Calculations on rhombohedral NiCo4Ge2 in R-3m, no. 166 ((0001) biaxial strain, ε = +1.5%) with r²SCAN (remark: doubtful) yield a magnetization M of 0.28 μB/atom.

With PET-OMat-S+D3(BJ) (machine-learned potential), we obtain for monoclinic Ba2UAg2S5 in C2/m, no. 12 a lowest zone-center optical phonon frequency (negative if imaginary) of 44.44 cm^-1.